First-principles data

compound  theory  remark  separation work [J m-2]
orthorhombic YGe(111) on B1 LiF(100)  r2SCAN+rVV10  this method failed a lab check: work of separation  0.43